Computed values

## HfTiGe2Sb2 [P4mm]
r2SCAN meta-GGA results
elastic tensor component C11: 198 GPa
elastic tensor component C12: 68.7 GPa
elastic tensor component C13: 54.2 GPa
elastic tensor component C33: 221 GPa
elastic tensor component C44: 82.4 GPa
elastic tensor component C66: 108 GPa

## monoclinic AgAs3O8 [C2/m]
r2SCAN meta-GGA results
elastic tensor component C11: 114 GPa
elastic tensor component C12: 62.5 GPa
elastic tensor component C13: 29.9 GPa
elastic tensor component C22: 230 GPa
elastic tensor component C23: 37.9 GPa
elastic tensor component C33: 58.3 GPa